DFT results

1. Mo-doped SnO2 (P42/mnm, 3.12% of Sn sites substituted, 8.6×10²⁰ cm⁻³), periodically repeated neutral dopants, lattice constants fixed at the undoped r2SCAN values, no SOC: r2SCAN (remark: not checked against measurements; dopant states pin the Fermi level, so the carrier count is an estimate) mean energy of the second-lowest majority-spin Mo d level in the conduction band (above the valence band edge) 2.86 eV, bottom of the second-lowest majority-spin Mo d level in the conduction band (above the valence band edge) 2.85 eV, top of the second-lowest majority-spin Mo d level in the conduction band (above the valence band edge) 2.87 eV, filling of the second-lowest majority-spin Mo d level in the conduction band 0.0 %, share on Mo of the second-lowest majority-spin Mo d level in the conduction band 77 %